Computed values

r2SCAN meta-GGA run on LuAlO3 (LuAP) (space group P2_1/m), (20-3) slab finished: surface energy = 1.2 J/m2
r²SCAN+rVV10 run on Li3VO4 (lithium orthovanadate) (space group I-42m), (111) slab finished: surface energy = 1.1 J/m2
r2SCAN meta-GGA run on Ba3Pd2 (space group R-3) finished: density = 5.81 g/cm³, energy above competing phases = 6 meV/atom, cohesive energy = 3.36 eV/atom, states at Fermi level = 0.58 per eV per atom
r2SCAN meta-GGA run on SrMn3InAl7Te16 (space group P1) finished: calculated band gap = 1.6 eV
derived from HSE06, and from the study of doping limits (r²SCAN, against HSE06's band edges) run on MgCdPtO4 (space group P1) finished: span between the two doping limits = 0.64 eV
r2SCAN meta-GGA run on CaLaNiN (space group Cmcm) finished: volume = 20 Å³/atom
DFT (PBEsol) run on Hf3N4 (hafnium(IV) nitride) (space group Pnma) finished: magnetic moment = 0.0 μB/atom
DFT (PBEsol) run on (111) VMo surface (space group Pm-3m) finished: surface energy = 3.4 J/m2
HSE06 hybrid DFT run on CsPrF4 (space group R-3m) (remark: 4f levels left out) finished: calculated band gap = 8.5 eV
rev-vdW-DF2 run on RhBiSb (space group P21/c) finished: density = 10.15 g/cm³, energy above competing phases = -4 meV/atom, states at Fermi level = 0.13 per eV per atom
r2SCAN meta-GGA run on Bi14WO24 (space group P1) finished: density = 8.70 g/cm³, energy above competing phases = 5 meV/atom, cohesive energy = 4.18 eV/atom
r2SCAN meta-GGA run on CuTe (copper monotelluride) (space group P-3m1), non-spin-polarized finished: formation energy = 0.0 eV/atom [observed: CuTe (Pmmn): formation enthalpy = -6 kcal/mol, or -0.13 eV/atom (298 K)]
r2SCAN meta-GGA run on antiperovskite rubidium auride oxide (space group Pm-3m) finished: magnetic moment = 0.0 μB/atom
r2SCAN meta-GGA run on (001) Li3Cu4Te4 surface (space group P4mm), slab: large finished: adsorption energy of H by r2SCAN = 0.33 eV
DD-r²SCANH with spin-orbit coupling run on Re3TcGa2Al2Si4 (space group P4mm) finished: excess of the least direct gap over the band gap by DD-r2SCANH = 0.50 eV
HSE06 hybrid DFT run on Gd4Si3O12 (space group I-43d) finished: calculated band gap = 6.1 eV
r2SCAN meta-GGA run on Mg2Cu3Ga (space group P4_132) finished: formation energy = -0.2 eV/atom
r²SCAN+rVV10 run on Sc2HfPt3SnSb2 (space group Cmc2_1) finished: calculated band gap = 0.0 eV
r2SCAN meta-GGA run on WMoC (space group P31m), single copper impurity atom finished: heat of solution of Cu = 1.02 eV, heat of solution of Cu at saturation = 1.02 eV, change of volume by one atom of Cu = -1.7 Å³, excess of the heat at saturation over that from the element = 0.00 eV
r2SCAN meta-GGA run on Cu3Cd2In3Si4S16 (space group P-4) finished: density = 3.65 g/cm³, energy above competing phases = 4 meV/atom, cohesive energy = 3.83 eV/atom
DFT (PBEsol) run on C14 Mo2Co3Si finished: bulk modulus = 291 GPa
r²SCAN+U run on Ni5MnO6 (space group P3_112) (remark: the magnetic order is undecided) finished: magnetic moment = 0.2 μB/atom
HSE06 hybrid DFT run on BaAg2SiSe4 (space group I222) finished: calculated band gap = 1.2 eV [observed: BaAg2SiSe4 (tetragonal, I-42m): band gap = 1.83 eV]
r²SCAN+rVV10 run on Ag2HgSiS4 (space group I-4) finished: formation energy = -0.4 eV/atom
G0W0 with spin-orbit coupling run on HfGe4O10 (space group Pnnm) finished: calculated band gap = 5.5 eV
r2SCAN meta-GGA run on Co32IrB31 (space group Cm) (remark: the magnetic order is undecided) finished: magnetic moment = 0.0 μB/atom
r2SCAN meta-GGA run on Lu6Fe4Pd5 (space group Cmmm) finished: density = 10.69 g/cm³, energy above competing phases = 132 meV/atom, cohesive energy = 4.87 eV/atom, states at Fermi level = 0.57 per eV per atom
r2SCAN meta-GGA run on LuNi (space group Pm-3m) finished: shear modulus = 49 GPa, Young's modulus = 127 GPa
r2SCAN meta-GGA run on NbSb (space group P4/n) finished: calculated band gap = 0.0 eV
r²SCAN+rVV10 run on MgZnGe2AsP3 (space group P1) finished: density = 3.91 g/cm³, energy above competing phases = 27 meV/atom, cohesive energy = 3.47 eV/atom
r²SCAN+U+rVV10 run on CuCrO4 (copper(II) chromate) (space group P-1), (100) slab finished: ionization potential = 7.6 eV
r²SCAN+rVV10 run on Cs6PdI4 (space group R-3c) finished: formation energy = -1.2 eV/atom